ordered BiSbSe0.5Te2.5 (Cm, #8), uniaxial strain ∥ [010]: +1.5% by HSE06@PBE -> theoretical band gap 0.20 eV